Calculations on a neutral Y atom on Al's site in H-covered AlN(000-1) (H on three top atoms in four, 1.00 nm² cell) with r²SCAN+rVV10 (remark: charges from the smooth valence density) yield a Bader charge of the Y atom (in the second atomic layer) of 2.00 e and a Bader charge of the Y atom (in the sixth atomic layer) of 1.96 e.